Simulation summary

| Compound | Space group | Theory | Result |
|---|---|---|---|
| Ba2FeUO6 | #225 | r2SCAN+U | nearest neighbours (Fe–O) 2.04 Å; nearest neighbours (U–O) 2.15 Å; nearest neighbours (Ba–O) 2.96 Å |
| monoclinic ferric arsenate | - | r2SCAN+U | nearest neighbours (As–O) 1.67 Å; nearest neighbours (Fe–O) 1.88 Å |
| ordered BaAgAs0.5P0.5 | #187 | r2SCAN+rVV10 | nearest neighbours (Ag–As) 2.63 Å; nearest neighbours (Ag–P) 2.63 Å; nearest neighbours (Ba–P) 3.42 Å |
| SrCuScSe2S | Cmcm | DFT (r2SCAN) | nearest neighbours (Cu–S) 2.33 Å; nearest neighbours (Cu–Se) 2.42 Å; nearest neighbours (Sc–S) 2.64 Å; nearest neighbours (Sr–S) 3.01 Å |
| germanium triphosphide (GeP3) | #166 | DFT (r2SCAN) | nearest neighbours (P–P) 2.22 Å; nearest neighbours (Ge–P) 2.46 Å |
| lead sesquioxide (Pb2O3) | #62 | DFT (r2SCAN) | nearest neighbours (Pb–O) 2.17 Å |
| FeV2O6 | C2/c | r2SCAN+U | nearest neighbours (V–O) 1.65 Å; nearest neighbours (Fe–O) 2.05 Å |
| BaPr2NiO5 | Immm | r2SCAN+U | nearest neighbours (Ni–O) 1.93 Å; nearest neighbours (Pr–O) 2.39 Å; nearest neighbours (Ba–O) 2.99 Å |
| PbNiF6 | R-3 | r2SCAN+U | nearest neighbours (Ni–F) 1.99 Å; nearest neighbours (Pb–F) 2.08 Å |
| AgCu2SbTe4 | I-42m | r2SCAN+rVV10 | nearest neighbours (Cu–Te) 2.55 Å; nearest neighbours (Ag–Te) 2.76 Å; nearest neighbours (Sb–Te) 2.81 Å |
| SbTeSe3 | P21/m | r2SCAN+rVV10 | nearest neighbours (Te–Se) 2.42 Å; nearest neighbours (Sb–Se) 2.69 Å |
| GdPdSb2 | P4/nmm | DFT (r2SCAN) | nearest neighbours (Pd–Sb) 2.69 Å; nearest neighbours (Sb–Sb) 3.13 Å; nearest neighbours (Gd–Sb) 3.26 Å |